Q: What does r2SCAN give for the (210) face of ordered Ga0.5Al0.5N (Pna21, no. 33)?
A: The specific surface energy is 2.21 J/m^2.

Q: What does r2SCAN give for Nd5Ta2O12 (C2/m) (remark: 4f moments left out)?
A: The magnetic moment is 0.00 μ_B/atom.

Q: What does r2SCAN give for Ba3SbBO3 (P63/mmc, no. 194)?
A: The incompressibility is 48 GPa.

Task: estimate the HSE06 result for ilmenite-type MnSnO3.
Answer: magnetic moment 0.00 μ_B/atom

Task: estimate the r2SCAN result for the (110) surface of Ca7Ti8SnO24 (I-4m2).
Answer: specific surface energy 1.11 J/m^2

Task: estimate the r²SCANh result for In31SbN32 (Pm-3m, no. 221).
Answer: theoretical band gap 0.00 eV

Task: estimate the r²SCAN+rVV10 result for LiMg (Imma, no. 74).
Answer: elongation of the Wulff shape 1.02, flatness of the equilibrium crystal shape 1.01, area-averaged γ of the equilibrium crystal shape (ECS) 0.75 J/m^2, formation energy ΔE_f for a 5 nm crystallite 0.068 eV per atom and Wulff shape sphericity Ψ 0.95

Q: What does RPBE give for Mn2Co3Al (P-3m1, no. 164) (remark: on (10−14))?
A: The potential of zero charge (RPBE) is -0.27 V and the EDL capacitance calculated with the RPBE functional is 20.4 μF/cm².